compound	space group	theory	remark	energy of mixing ΔE_mix (reference states: Sc₂PSe and Sc₂PS, both in space group Pmmn) [meV atom⁻¹]
monoclinic Sc₄P₂SeS	C2/c, monoclinic	HSEsol	doubtful: it includes the strain energy of another functional's geometry	2.900